Task: estimate the r2SCAN result for Nb14MoIr (No. 123).
Answer: Nb 4d PDOS per atom integrated over occupied states 4.2, Nb 4d-band center vs. E_F (occupied states) -1.77 eV, Mo 4d PDOS per atom integrated over occupied states 5.2, Mo 4d-band center vs. E_F (occupied states) -1.94 eV, Ir 5d PDOS per atom integrated over occupied states 7.8 and Ir 5d-band center vs. E_F (occupied states) -3.39 eV